DFT results

Calculations on the reaction HfCl4 → HfCl3* + Cl* at a full inhibitor layer of FC6H4NH2 (bound by FC6H4NH2 + OH* → C6H5NF* + H2O; 3.3 per nm²) on amorphous HfO₂ with 6.7 OH/nm² (1.19 nm² of surface per supercell) with optB88-vdW//r²SCAN+rVV10 (remark: not checked against measurements; one patch of a glass that a learned potential made; the top may be a constrained point on the way into the layer; the top of the way in, as none of the reaction's own was located) yield an energy of the transition state with respect to the separated reactants of 0.16 eV and a change in transition-state energy on inhibition, inhibited minus uninhibited, most favourable site on each surface of 2.16 eV.